Simulation summary

Q: What does r2SCAN+U give for TaVO4 (space group Cmmm)?
A: The average partial charge on tantalum by Bader partitioning is 3.04 e, the average partial charge on vanadium by Bader partitioning is 2.02 e and the average partial charge on oxygen by Bader partitioning is -1.26 e.

Task: estimate the r2SCAN result for Y3InN (space group P63/mmc).
Answer: average partial charge on yttrium by Bader partitioning 1.47 e, average partial charge on indium by Bader partitioning -2.36 e and average partial charge on nitrogen by Bader partitioning -1.99 e